First-principles data

- MgLaCo2P2 [P-3m1]: PET-OMat-S (machine-learned potential) lowest optical phonon at the zone centre (negative if imaginary) 105.5 cm⁻¹
- NiAgIn4 [P4/mmm], at 1.5 GPa: HSE06 density of states within about 0.2 eV of the Fermi level 0.281 states/eV per atom
- Be2Zn2STe3 [Pmm2]: HISS volume 23.0 Å³/atom
- InAlS3 [Cmc21]: LDA volume 21.3 Å³/atom